DFT results

* LaYSbO2 (space group I4mm, tetragonal), neutral Sb monovacancy, supercell size: 25 atoms: r2SCAN meta-GGA (remark: doubtful: the cell's symmetry or starting geometry may have kept it from a lower structure) density of states within about 0.4 eV of the Fermi level 0.214 states/eV per atom